Simulation summary

the gas-phase dissociative electron attachment e⁻ + MoO2S → MoOS + O⁻ by PBE0-D3(BJ)//ωB97X-D3(BJ) (remark: not checked against measurements) -> thermochemical reaction threshold ΔE(0 K) 4.25 eV